Simulation summary

When PtSeS in #156 is calculated with HSE06+D3(BJ), the theoretical VBM–CBM gap is 0.49 eV.

When HfNb3CN3 in #221 is calculated with PET-OMAD-S (machine-learned potential), the average volume per atom is 10.8 Å^3/atom.

We ran HISS on PdInNiSn2 in P3m1 and found that its average volume per atom is 19.1 Å^3/atom.

We ran r2SCAN+D3(BJ)-ATM on Y3Ga2InN6 in #12 (remark: doubtful) and found that its relative permittivity ε_r (electronic contribution, averaged over directions) is 9.265 and its static refractive index n(0) averaged over directions is 3.044.